When Fe substituting for Cu in lautite (CuAsS) in Pnma (1 in 8) is calculated with r2SCAN, the substitutional energy is 0.37 eV.

We ran r2SCAN+D3(BJ) on a 2D sheet of Bi2STeI2 in No. 6 (2 layers) (remark: doubtful) and found that its ionization energy is 6.36 eV.

When IrRhNi2(100) surface in No. 119 (3.6 Å film) is calculated with PBEsol, the DOS within ~0.2 eV of E_F is 2.039 states/eV per atom.

We ran r2SCAN on the (001) surface of CrCo4 in I4/m (6.9 Å film) (remark: doubtful: the cells may be in different spin or electronic states, so their differences needn't come from the stated change) and found that its DOS within ~0.2 eV of E_F is 0.889 states/eV per atom, its near-E_F spin polarization is -32.82 % and its max. atomic spin moment m_s is 3.577 μ_B.